First-principles data

Task: estimate the PET-OMat-S (machine-learned potential) result for FeNi₅ (space group P4/mmm).
Answer: shear modulus (Hill average) 88.72 GPa, Young's modulus (Hill average) 229.3 GPa, elastic constant C11 339.3 GPa, elastic constant C12 64.18 GPa, elastic constant C13 146.3 GPa and elastic constant C33 265.6 GPa

Task: estimate the PBEsol result for RuSb₄ (space group C222₁).
Answer: shear modulus (Hill average) 49.84 GPa, Young's modulus (Hill average) 126.4 GPa, Poisson's ratio (Hill average) 0.268, longitudinal speed of sound in a polycrystal 4.484 km/s and transverse speed of sound in a polycrystal 2.524 km/s